First-principles data

* near-interface Ge dangling bond backed by three Ge, GeO2 on Ge(001), 1.5 Å into the Ge from interface 2, total charge -1, reaction: Ge-H + H in a bond of the channel → bare Ge + H2: HSE (remark: one path at one site in one model; the bonds that change differ from those named; may include a change elsewhere in the stack; not checked against measurements) energy of the initial state relative to the neutral dangling bond alone, H2 in the gas and an electron at the conduction edge of Ge -0.10 eV, energy of the transition state relative to the neutral dangling bond alone, H2 in the gas and an electron at the conduction edge of Ge 1.24 eV
* subsurface interstitial Cl under the Si-terminated NbSi2(10-12) surface, 1.0 Cl atoms/nm², most stable site 2.15 to 4.3 Å deep: rev-vdW-DF2 (remark: this method missed its lab check on pure metals; metastable, as a structure with a displaced host atom lies over 1 eV lower) absorption energy (Cl taken from gaseous HCl minus ½ H2, negative if exothermic) 5.89 eV